First-principles data

reaction Mo(N(CH3)2)* + H* → Mo* + HN(CH3)2* on Mo/Si-terminated tetragonal MoSi2(110); RPBE//rev-vdW-DF2 (remark: the saddle is only one stage's, and another may be higher; DFT didn't follow the whole path); ΔE‡ from the separately adsorbed reactants: 1.04 eV
Sr atom dissolved interstitially in amorphous HfO2, charge q = +2, EF − E_VBM = Eg/2, mean of the per-cell minimum-energy sites; HSE06 on r²SCAN geometries (remark: not checked against measurements; a learned potential made the glass; the glass settled further in some cells); dissolution energy with respect to a free Sr atom: -5.10 eV
alpha-quartz silica (P3221, no. 154), sulfur–zirconium defect pair (S(O)–Zr(Si)), total magnetic moment 1 μB for q = +3 and 0 μB for q = +2, metastable configuration at q = +2; r²SCAN (remark: it has rearranged away from the named sites; an unsure charge correction; one vibration describes it poorly; from an extrapolated curve; such values missed their lab check); Huang–Rhys factor S for relaxation in charge state +3 from the geometry of charge state +2: 63
the gas-phase abstraction TaH3Cp2 + NH2 → TaH2Cp2 + NH3; r²SCAN-D4//ωB97X-D3(BJ) (remark: the same calculation in ωB97M-V missed its lab check on activation energies; strong spin-orbit coupling is left out); enthalpy barrier at 298 K with respect to the free reactants on the doublet potential energy surface: -17.5 kJ mol⁻¹
galena (lead sulfide) (Fm-3m, no. 225), phosphorus incorporated on the lead sublattice, under the most favourable growth conditions for the dopant, Δμ_P = 0 eV and Δμ_Pb = -0.63 eV relative to the elemental phases; r²SCAN+rVV10 with HSE06 band edges (remark: not checked against measurements); energy of formation for net charge +1 with the electron chemical potential at the VBM: 0.87 eV; energy of formation for net charge -1 with the electron chemical potential at the VBM: 2.83 eV; ΔHf (EF = E_VBM + Eg/2): 1.28 eV
orthorhombic iridium monosilicide (Pnma, no. 62), vacancy-mediated migration of nickel, Si sublattice, paired with V_Si, lattice parameters b < a < c, rich limits at the elemental references or the onset of spontaneous vacancy formation, other compounds not considered; RPBE on r²SCAN geometries (remark: the same calculation in r2SCAN missed its lab check; an upper bound; diffusion in real samples may be far faster); activation energy of diffusion with equilibrium vacancies, Ir-rich: 2.16 eV; activation energy of diffusion with equilibrium vacancies, Si-rich: 3.49 eV
hydroxylated (0001) slab of wurtzite ZnO (bridging OH: 5.6 nm⁻²), C atom (in C2H6InO; bonded to 2 H, C and In) of the adsorbed product of the step O-InEt2* + H2O → O-InEt(OH)* + C2H6 (earlier: InEt3 binds at O-H and loses Et as C2H6), at a coverage of 0.92/nm²; PBEsol ΔSCF on r²SCAN+rVV10 geometries (remark: its lab check passed, but had no case like this; the slab has an unscreened polarization field; the slab's own field lowers the top's lines by roughly 0.2 eV against the substrate's; the product may have lower forms); C 1s BE (vs. E_vac of the adsorbate-free surface, one-point calibration to experiment): 287.86 eV
tetragonal Al3Os2 (I4/mmm, no. 139), freestanding 1.32 nm thick membrane with (110) surface orientation, made, number of atomic layers: 6, T: 300 K, transport axis: [1-10]; r²SCAN (remark: not checked against measurements); ballistic conductance per unit width: 9.90 G₀/nm; ballistic conductance normalised to cross-sectional area: 0.582 ×10¹⁵ S/m²; ballistic conductance per area normalized to the bulk value: 1.04; fraction of bulk conductivity at the same constant scattering time: 0.619
an extra N atom in amorphous W64B20N16, in one cell, at the highest saddle of the easiest endless path, with nearby atoms W 1.98, W 2.00, W 2.12 Å away, without zero-point energy; r²SCAN (remark: not checked against measurements; a cell of the glass isn't fully settled; the settled glass's own saddles weren't calculated, which makes the barrier unsure; a most stable site has a host atom moved to another place, and a lower one may have been missed; exchange with the host's own atoms wasn't searched, and may be easier; for H in metallic glasses such barriers are mostly above the measured ones; a learned potential made the glass); diffusion energy barrier: 2.41 eV
Zn/W co-doped tetragonal ZrO2 (P42/nmc) with 6.25% Zn and 6.25% W on the cation sites, fully relaxed Zr28Zn2W2O64 supercell, one special quasi-random structure; r²SCAN+rVV10; O effective coordination number: 3.0; average bond length of O: 2.106 Å
the gas-phase addition CrO2Cl2 + NH3 → CrO(NH2)(OH)Cl2; PW6B95-D3(BJ)//ωB97X-D3(BJ) (remark: not checked against measurements; spin-contaminated; hybrids probably favor this open-shell state too much); reaction enthalpy ΔHr (298 K): 25.4 kJ mol⁻¹
β-Si3N4(0001) with 6.0 NH2/nm² and 6.0 NH/nm², gain peak (mostly the symmetric C-H stretch of CH3 bonded to C) in the infrared difference spectrum (after less before, reacting groups only, field normal to the surface, 20 cm-1 line width) of the step Ru(dmbd)(CO)3 → Ru(dmbd)(CO)2* + CO (dmbd = 2,3-dimethylbutadiene), supercell cross-section 1.5 nm²; r²SCAN+rVV10 (remark: not checked against measurements; the product may have lower forms); IR intensity gain per cell, expressed as a single line of equal peak height: 13 km/mol
clean GaN(10-10), C atom (bonded to O and 2 C, and to N of the surface) of intact adsorbed acetylacetone (enol), at a coverage of 1.01/nm²; r²SCAN+rVV10 (remark: at best metastable, as a reacted form is lower); C-O bond distance: 1.39 Å; shortest C–C bond: 1.52 Å; longest C–C bond: 1.58 Å; interatomic distance of the C-N bond (adsorbate to substrate): 1.55 Å; z coordinate relative to the highest non-hydrogen atom of the slab without adsorbate: 1.6 Å
zinc blende gallium arsenide (F-43m, no. 216), oxygen–tin defect pair (O(As)–Sn(Ga)), charge 0, atom: Sn with 3 As at 2.67 Å and 1 O at 2.99 Å, part of the defect; r²SCAN; ground-state q_Bader(Sn): 0.59 e
Si28B6P4O75 model of BPSG with three B and two P for every 14 Si, reaction B-O + HBr → B-Br + H-O of one molecule with one B-O bond, at the TS of one bond taken as typical, 1.38 Å long, attacked B 3-fold coordinated by O, leaving O attached to 1 B and 1 P at 142° from the bond; r²SCAN+rVV10 (remark: the glass is a bond-switching model; a higher saddle may lie on the way); QTAIM charge of the attacked B center: 2.36 e; q_Bader(leaving O): -1.51 e; net atomic charge of the molecule's Br from Bader analysis: -0.59 e; Bader charge on the transferred H atom: 0.62 e
2H-tungsten diselenide (P63/mmc, no. 194), phosphorus–rhenium defect pair (P(Se)–Re(W)), 2H polytype, at the measured lattice, charge 0, Cs symmetry, local vibrational mode: the highest of 3; RPBE; harmonic vibrational frequency: 376 cm-1
encounter complex of PtCl2(CO)2 and CH3C(O)OH in the gas-phase protolysis yielding Pt(CH3C(O)O)Cl(CO)2 and HCl, 2S+1 = 1; ωB97X-D3(BJ); H-Cl bond distance (bond that forms during the reaction): 2.25 Å; Mayer bond order of the H–Cl bond formed in the reaction: 0.10
cubic AlSc (Pm-3m, no. 221), sodium incorporated on the aluminum sublattice, chemical-potential range limited by precipitation of the pure elements or by vacancies forming spontaneously, without other compounds as competing phases; r²SCAN (remark: not checked against measurements); heat of solution of bulk sodium at the Sc-rich limit: 0.84 eV; heat of solution of bulk sodium at the Al-rich limit: 1.82 eV
w-aluminum nitride, calcium–zirconium defect pair (Ca(Al)–Zr(Al)), charge -1, spin 1/2, about Cs symmetry, nucleus: N with 2 Al at 1.81 Å, 1 Zr at 2.09 Å and 1 Ca at 2.21 Å, 2.09 Å from the atom with the most spin; DD-PBE0 on HSE06 geometries; ¹⁴N isotropic hyperfine coupling constant: -0.90 MHz; nitrogen-14 anisotropic hyperfine parameter (A∥ − a)/2: 1.79 MHz; quadrupolar coupling constant CQ for nitrogen-14: -1.08 MHz; Voronoi atomic spin population ρ: 0.050 electrons
gaseous TiCl3(hfac), name: trichloro(hexafluoroacetylacetonato)titanium; B2GP-PLYP-D3(BJ)//ωB97X-D3(BJ) (remark: not checked against measurements); vertical ionization potential: 10.68 eV; adiabatic ionization energy: 10.01 eV; E(neutral) − E(anion) with both at the neutral equilibrium geometry: 2.25 eV; adiabatic electron affinity EA_ad: 2.85 eV; anion VDE: 3.38 eV
the reaction H2O2* → 2 OH* on Rh(111) precovered with 6.0 Cl per nm², 1.01 nm² cell; rev-vdW-DF2 (remark: this method missed its lab check on clean surfaces' barriers; the saddle has no imaginary mode on a rigid slab; the saddle is mainly another motion than the bond's breaking; the clean surface's value is doubtful); ETS(covered) − ETS(clean), both relative to the gas phase: 0.03 eV
TiI2* → TiI* + I* on Si/Ti-terminated Ti5Si3(0001); RPBE//rev-vdW-DF2; transition-state energy relative to the adsorbed reactant: 0.08 eV
the transition state of the gas-phase ligand exchange Sn(CH3)4 + SiH3N(CH3)2 → Sn(N(CH3)2)(CH3)3 + SiH3CH3, singlet path; ωB97X-D3(BJ); r_Sn–C (breaking bond): 2.52 Å; breaking-bond Sn-C MBO: 0.47; r_Si–N (breaking bond): 1.84 Å; breaking-bond Si-N MBO: 0.73; forming Sn–N bond length: 2.21 Å; Mayer bond order of the forming Sn-N bond: 0.43
4H-silicon carbide (P63mc, no. 186), titanium–fluorine defect pair (Ti(Si)–F(i)), 4H polytype, charge 0, spin 1/2, on the quasi-cubic site of Si, about Cs symmetry, nucleus: Si with 4 C at 1.83 to 1.91 Å, 3.23 Å from the atom with the most spin, mean of 2 alike; HSE06 (remark: this charge is never the stable one); Voronoi atomic spin population ρ: 0.006 electrons; PAW-sphere s spin population of the atom: 0.002 electrons; atomic p spin population ρp (PAW sphere): 0.002 electrons